First-principles data

At the r2SCAN+U level, Co2ThPaO8 in I-4m2 shows a formation enthalpy of -2.58 eV atom⁻¹.

At the r²SCAN level, shandite Rh3Sn2S2 shows an average Bader volume per Rh atom of 16.5 Å³, an average Bader volume per Sn atom of 18.6 Å³ and an average Bader volume per S atom of 18.9 Å³.